Calculated properties

Compound & Space group & System & Functional & Remark & Result \\
\hline
Co2Fe9Pt & P4/mmm & neutral Pt-on-Fe antisite defect (next to 4 Co and 10 Fe), relative to the pure elements, supercell of 24 atoms & DFT (r2SCAN) & - & ΔEf -0.11 eV \\
AsGeW & C2/m & - & DFT (r2SCAN) & - & unit cell dimension a 9.227 angstrom; cell length b 3.300 angstrom; c-axis length 7.686 angstrom; mass per unit volume 10.88 g/cc; nearest-neighbor distance averaged over all atoms 2.556 angstrom; β (conventional cell) 120.1 ° \\
AsNb2P7Ta2 & P1 & - & PET-OMat-S (machine-learned potential) & - & VRH shear modulus G 81.75 GPa; Hill-averaged Young's modulus 204.1 GPa; highest zone-center phonon frequency of the computed cell 372.2 cm^-1; excess enthalpy over a mechanical mixture of Cm TaNbAs4 and Cm TaNbP4 5.264 meV per atom; ν_VRH 0.249; aggregate compressional wave velocity VP 5.892 km/s \\
Ga3Ir2Mg3Rh & P-62m & (10-10) surface, 18.8-Å-thick slab & DFT (r2SCAN) & - & electronic density of states near the Fermi level (within about 0.2 eV) 0.371 states/eV per atom \\
delafossite CuO2Sc & R-3m & Cr at the Sc position, 1 out of 7 & r²SCAN+rVV10 & - & total spin moment per cell 3 μ_B; largest local magnetic moment (spin contribution) 2.592 μ_B \\
CuMoNi & P-6m2 & neutral Mo-on-Ni antisite defect, calculated in a cell of 36 atoms & DFT (LDA) & - & electronic density of states near the Fermi level (within about 0.4 eV) 0.560 states/eV per atom \\
AsTa & I41md & In at the Ta position, 1 out of 18 & hybrid DFT (HSE06) & doubtful: it includes the strain energy of another functional's geometry & energy of substitution 3.90 eV \\
ScCoPdZn & F-43m & - & r²SCAN+rVV10 & - & electronic density of states near the Fermi level (within about 0.4 eV) 0.452 states/eV per atom \\
theta-CuGa2 & P4/mmm & (001) surface, 11.5 Å film & WC & - & electronic density of states near the Fermi level (within about 0.2 eV) 0.407 states/eV per atom \\
NiO6V2 & Amm2 & (010) surface, 8.0-Å-thick slab & PBEsol+U & - & ionization energy 7.05 eV \\
IrLa3Pd2Sn3 & P-62m & - & hybrid DFT (HSE06) & - & calculated VBM–CBM gap 0.00 eV \\
Fe8Ir & I4/mmm & - & PET-OMat-S (machine-learned potential) & - & lowest ω_opt(Γ) (< 0 if imaginary) 106.7 cm^-1 \\